With r2SCAN-D4/SMD//B3LYP-D4 with no outer waters, we obtain for the aqueous conversion of [Ta(NH2O)(OH)4(H2O)] (distorted pentagonal bipyramidal, singlet, ligand bound by 1 O on N and 1 amine N) to [Ta(NH2OH)(OH)5] (octahedral, singlet, ligand bound by 1 amine N, protonated at O on N) (balanced by liquid water; ligand, in any protonation state: hydroxylamine) (remark: not checked against measurements) a ΔG° at 25 °C of 18.6 kJ/mol.
Calculations on the process CoFCl2(g) + e⁻ → CoFCl(g) + Cl⁺(g) + 2e⁻ with r2SCAN-D4//ωB97X-D3(BJ) (remark: not checked against measurements) yield a thermodynamic energy threshold E_thr at 0 K of 15.78 eV.